Calculated properties

According to harmonic transition-state theory on r²SCAN+rVV10//rev-vdW-DF2, the reaction Al(N(CH3)2)Cl* → AlCl* + N(CH3)2* on Al-terminated θ-CuAl2(001) (remark: the same calculation in rev-vdW-DF2 missed its lab check on barriers; the surface itself rearranges; a lower minimum than the products' lies just after the saddle) has a log10 of the reverse rate coefficient in s⁻¹ per surface site at 300 °C, for unit coverages of the reacting species of 8.2.

According to harmonic transition-state theory on r²SCAN+rVV10//rev-vdW-DF2, the reaction HCl* + O* → OH* + Cl* on Rh(211) (remark: the same calculation in rev-vdW-DF2 missed its lab check on barriers; the slab's lower magnetic state isn't used; a reactant or product has no intact minimum) has a log10 of the reverse rate coefficient in s⁻¹ per surface site at 300 °C, for unit coverages of the reacting species of -4.3.

According to harmonic transition-state theory on optB88-vdW//rev-vdW-DF2, the decomposition of the HI adsorbate to H and I adatoms on mixed N/Ti-terminated TiN(100) (remark: the same calculation in rev-vdW-DF2 missed its lab check on barriers; the saddle is mainly another motion than the bond's breaking) has a log10 of the reverse rate coefficient in s⁻¹ per surface site at 300 °C, for unit coverages of the reacting species of 1.7 and a log10 of the fraction of gas-phase collisions with the surface that lead to reaction at 300 °C of 0.0.

At the harmonic transition-state theory on RPBE//rev-vdW-DF2 level, cyclo[CH(SiCl3)CHCHCHCH]* → cyclo[CH(SiCl2)CHCHCHCH]* + Cl* on Si-terminated C54-TiSi2(111) shows a log10 of the reverse rate coefficient in s⁻¹ per surface site at 300 °C, for unit coverages of the reacting species of 3.8 and a log10 of the fraction of gas-phase collisions with the surface that lead to reaction at 300 °C of -16.9.

At the harmonic transition-state theory on optB88-vdW//rev-vdW-DF2 level, the elementary step SiH2F2* + * → SiH2F* + F* on Ir(211) (remark: the same calculation in rev-vdW-DF2 missed its lab check on barriers; a pose with a barely broken bond is lower; it probably has a faster way to split) shows a log10 of the reverse rate coefficient in s⁻¹ per surface site at 300 °C, for unit coverages of the reacting species of 6.2.

At the harmonic transition-state theory on RPBE//rev-vdW-DF2 level, SiH2I2(ads) → SiHI2(ads) + H(ads) on Ni-terminated δ-Ni2Si(100) (axes b < a < c) (remark: it probably has a faster way to split) shows a log10 of the reverse rate coefficient in s⁻¹ per surface site at 300 °C, for unit coverages of the reacting species of 9.2 and a log10 of the fraction of gas-phase collisions with the surface that lead to reaction at 300 °C of 0.0.

At the harmonic transition-state theory on optB88-vdW//rev-vdW-DF2 level, the elementary step Al(Me-amd)I2* → AlI2* + Me-amd* on the Al/Sc-terminated Al3Sc (111) facet (Me-amd: N,N'-dimethylacetamidinate) (remark: the same calculation in rev-vdW-DF2 missed its lab check on barriers; DFT didn't follow the whole path) shows a log10 of the reverse rate coefficient in s⁻¹ per surface site at 300 °C, for unit coverages of the reacting species of 6.0 and a log10 of the fraction of gas-phase collisions with the surface that lead to reaction at 300 °C of 0.0.

According to harmonic transition-state theory on RPBE//rev-vdW-DF2, the reaction cyclo[CH(SiI2)CHCHCHCH]* → (Cp)* + SiI2* on Co/Si-terminated CoSi(100) (remark: the barrier may be far too high, as the path may not begin at the reactant's lowest pose) has a log10 of the reverse rate coefficient in s⁻¹ per surface site at 300 °C, for unit coverages of the reacting species of 4.6.

At the harmonic transition-state theory on optB88-vdW//rev-vdW-DF2 level, the reaction Mo((CH3)3CNH)(NH2)* + H* → Mo(NH2)* + (CH3)3CNH2* on Mo/N-terminated β-Mo2N(001) (remark: the same calculation in rev-vdW-DF2 missed its lab check on barriers; only an estimate, as no saddle converged) shows a log10 of the reverse rate coefficient in s⁻¹ per surface site at 300 °C, for unit coverages of the reacting species of 6.6.

At the harmonic transition-state theory on optB88-vdW//rev-vdW-DF2 level, the reaction MoCp(CO)2(NO)* + O* → Mo(cyclo[CCHCHCHCH])(CO)2(NO)* + OH* on Mo(110) (remark: the same calculation in rev-vdW-DF2 missed its lab check on barriers; a ligand is bound by another atom than usual; a much lower path may exist; further bonds break past the saddle) shows a log10 of the reverse rate coefficient in s⁻¹ per surface site at 300 °C, for unit coverages of the reacting species of -0.4.

At the harmonic transition-state theory on rev-vdW-DF2 level, the reaction Ti(N(CH3)2)Cl2* → Ti(N(CH3)2)Cl* + Cl* on Al-terminated Al3Ti(110) (remark: this method missed its lab check on barriers; the program warned about an electronic state) shows a log10 of the reverse rate coefficient in s⁻¹ per surface site at 300 °C, for unit coverages of the reacting species of 11.3.

At the harmonic transition-state theory on RPBE//rev-vdW-DF2 level, the reaction cyclo[CH2CH2CH2CH2CH2]* → cyclo[CH2CH2CH2CH2CH]* + H* on Ru/Si-terminated CsCl-type RuSi(110) shows a log10 of the reverse rate coefficient in s⁻¹ per surface site at 300 °C, for unit coverages of the reacting species of 8.8 and a log10 of the fraction of gas-phase collisions with the surface that lead to reaction at 300 °C of -17.1.

At the harmonic transition-state theory on rev-vdW-DF2 level, chlorine abstraction from CpTiCl3* by AlH(CH3)2* to yield CpTiCl2* and AlH(CH3)2Cl* on the Al-terminated (110) surface of γ-TiAl (remark: this method missed its lab check on barriers; a bond is so stretched that an adsorbate may be little more than its pieces; DFT didn't follow the whole path) shows a log10 of the reverse rate coefficient in s⁻¹ per surface site at 300 °C, for unit coverages of the reacting species of 0.8.

At the harmonic transition-state theory on RPBE//rev-vdW-DF2 level, the reaction NbH(Cp)* → NbH* + (Cp)* on Si-terminated NbSi2(10-12) (remark: the surface itself rearranges; no saddle, and the path may rise further) shows a log10 of the reverse rate coefficient in s⁻¹ per surface site at 300 °C, for unit coverages of the reacting species of 8.6.

According to harmonic transition-state theory on RPBE//rev-vdW-DF2, the elementary step RuI2* + * → RuI* + I* on Ru(0001) (remark: a pose with a barely broken bond is lower) has a log10 of the reverse rate coefficient in s⁻¹ per surface site at 300 °C, for unit coverages of the reacting species of 10.9.

At the harmonic transition-state theory on optB88-vdW//rev-vdW-DF2 level, the reaction HCO* → CH* + O* on Si-terminated TaSi2(10-12) (remark: the same calculation in rev-vdW-DF2 missed its lab check on barriers; the surface itself rearranges) shows a log10 of the reverse rate coefficient in s⁻¹ per surface site at 300 °C, for unit coverages of the reacting species of -6.3.